SevenNet-0 (machine-learned potential) gives ScIr2Ge [I4/mmm] a heat of formation of -0.72 eV per atom.
PET-MAD-S 1.6 (machine-learned potential) predicts that TaNbAu8Ag2 [P4/mmm] (m/n superlattice, m = 2, n = 2) has a cell volume per atom of 17.7 Å³ per atom.
DD-r2SCANH predicts that RbCs2Cu3P2 [R-3m] has a theoretical E_g of 2.47 eV.
DFT (PBEsol) gives RbKAgP [Ama2] a cell volume per atom of 28.9 Å³ per atom.
PET-OMat-S (machine-learned potential) predicts that YNi4In [F-43m] has a heat of formation of -0.39 eV per atom.
r2SCAN meta-GGA predicts that Cu3FeS4 [P-43m] has a heat of formation of -0.39 eV per atom.
WC gives Ag2InGaO4 [P2/m] (1 + 1 superlattice) (remark: doubtful: it includes the strain energy of another functional's geometry) a heat of formation of -1.17 eV per atom.
MACE-MPA-0 (machine-learned potential) predicts that Hf3Nb3Si2 [R32] (1 + 1 superlattice) has a Debye temperature derived from elastic moduli of 349.8 K.
HSEsol predicts that a sheet of CaMgSbI (two layers, parallel, I over Sb) has a VBM depth below vacuum of 5.62 eV.
DFT (PBEsol) gives MgMnW2O8 [P2] (m/n superlattice, m = 1, n = 1) (remark: not the ground state) a magnetic moment per atom of 0.42 Bohr magnetons per atom.
mBEEF predicts that Fe3Pd2Pt2Ni [I4mm] (m/n superlattice, m = 1, n = 1) (remark: doubtful: it includes the strain energy of another functional's geometry) has a heat of formation of -0.29 eV per atom.
DFT (PBEsol) gives TiNbCu4Al2 [P4/mmm] (m/n superlattice, m = 2, n = 2) a magnetic moment per atom of 0.07 Bohr magnetons per atom.
PET-MAD-S 1.6 (machine-learned potential) predicts that AgGa3AsPSe2 [Pmm2] (m/n superlattice, m = 1, n = 1) has a Debye temperature derived from elastic moduli of 267.5 K.
mBEEF gives MnS2 [P-3m1] a magnetic moment per atom of 1.00 Bohr magnetons per atom.
Experiment gives Cu3Sn (ε) a formation enthalpy of -33 kJ/mol (298 K). r2SCAN meta-GGA gives Cu3Sn [P6_3/mmc] a heat of formation of 0.03 eV per atom.
r2SCAN+D3(BJ) predicts that TiZrSSe3 [Pm] has a density ρ of 4.899 g/cc, a mean NN distance of 2.525 Å, a unit-cell parameter a of 6.025 Å, a lattice constant b of 3.642 Å, a unit-cell edge length c of 6.304 Å and a conventional-cell β of 90.28 °.